First-principles data

At the DFT-HSE06 level, the (010) surface of MgCd4Se2Te3 [Cm] (6.7 Å film) shows an ionization energy of 5.99 eV.
According to DFT-r2SCAN, a (11-20)-oriented surface of Ni$_{2}$CuIn$_{2}$ [#156] (d$_{slab}$ = 4.2 Å) has an electronic density of states near the Fermi level (within about 0.2 eV) of 0.650 states/eV per atom.